DFT results

At the GGA-PBEsol level, Sc replacing Ca in CaCd2La (space group Fm-3m) (25% Sc doping) shows a D(E) averaged from about 0.4 eV below to about 0.4 eV above EF of 0.810 states/eV per atom.